Simulation summary

Calculations on CaSc2 in P4/nmm with r2SCAN meta-GGA yield a site moments (Ca) of 0.06 μB.